DFT results

Task: estimate the r2SCAN+U result for Na2MnSiO4 in Pc.
Answer: valence-band hole effective mass at an angle of 16° to the reciprocal axis a* 14 m_0, m_h* along b 26 m_0 and hole effective mass m_h* at 16° from [001] 32 m_0

Q: What does r2SCAN+U+rVV10 give for KCaCrCl6 in P-31c?
A: The m_e* (DOS) is 18 m_0, the 300 K effective density of conduction-band states N_C is 1.9e+21 per cm³, the energy distance to the next-lowest conduction band with the same spin orientation is 0.00 eV, the energy distance to the bottom of the conduction band of opposite spin is 1.31 eV, the effective mass of a hole (m*_h) is 8.3 m_0 and the effective hole mass for density of states calculations is 9.0 m_0.

Q: What does DFT (r2SCAN) give for MoPd12Ga3 in P4/mmm?
A: The spontaneous magnetization is 0.026 T and the spin polarization at the Fermi level is 14 %.

Task: estimate the r2SCAN+rVV10 result for Na3Tm2BiSe6 in C2/m (remark: 4f levels left out).
Answer: calculated lowest direct bandgap 3.20 eV

Task: estimate the r2SCAN+SOC result for C17H19Co in P21.
Answer: E_g (r2SCAN+SOC) 2.44 eV

Q: What does DFT (r2SCAN) give for LaPd6Bi in P4/mmm?
A: The d_NN(Pd–Bi) is 2.89 Å, the nearest-neighbour Pd–Pd distance is 2.89 Å and the d_NN(La–Pd) is 2.95 Å.

Task: estimate the DFT (r2SCAN) result for Mg6AgAl in I4/mmm.
Answer: enthalpy of formation -0.02 eV atom⁻¹

Task: estimate the hybrid DFT (HSE06) result for Cs6PbF8 in R-3.
Answer: calculated bandgap 6.14 eV

Q: What does r2SCAN+rVV10 give for Rb3K2CuSb2 in R-3m?
A: The mean atomic volume is 36.7 Å³ per atom.

Q: What does DFT (r2SCAN) give for CaYON in P4/mmm?
A: The Y 4d orbital occupancy per atom is 1.4, the occupied Y 4d band centre relative to the VBM is -2.27 eV, the O 2p orbital occupancy per atom is 5.2, the occupied O 2p band centre relative to the VBM is -3.35 eV, the N 2p orbital occupancy per atom is 4.4 and the occupied N 2p band centre relative to the VBM is -1.57 eV.

Q: What does r2SCAN+U give for BaSrNiO4 in I4mm?
A: The d_NN(Ni–O) is 1.91 Å, the d_NN(Sr–O) is 2.57 Å and the d_NN(Ba–O) is 2.60 Å.

Task: estimate the DFT (r2SCAN) result for Y3ZrCu4 in P4/mmm.
Answer: ⟨μ_spin(Zr)⟩ including induced moments 0.34 Bohr magnetons

Q: What does DFT (r2SCAN) give for SrLa2Cu2 in P4/mbm?
A: The strontium 4d density of states at the Fermi energy per eV per strontium atom is 0.87, the lanthanum 5d density of states at the Fermi energy per eV per lanthanum atom is 1.40, the lanthanum 4f density of states at the Fermi energy per eV per lanthanum atom is 0.14 and the copper 3d density of states at the Fermi energy per eV per copper atom is 0.065.

Task: estimate the hybrid DFT (HSE06) result for Na2Y2UTe6 in C2/m.
Answer: calculated bandgap 1.66 eV

Q: What does DFT (r2SCAN) give for BaYPt2P2 in P-3m1 (remark: metallic, and in good metals electrons carry most of the heat)?
A: The ratio of bulk to shear moduli (K/G) is 2.35, the P-wave velocity V_P is 4.37 km s⁻¹, the sound velocity v_T (shear mode) is 2.28 km s⁻¹, the Debye velocity is 2.55 km s⁻¹, the T_Debye is 273 K and the minimum lattice thermal conductivity κ_min is 0.64 W/m-K.

Q: What does DFT (r2SCAN) give for BaPb(BO3)2 in R-3?
A: The m_e* (∥ ab) is 0.72 m_0 and the effective electron mass in the c direction is 3.3 m_0.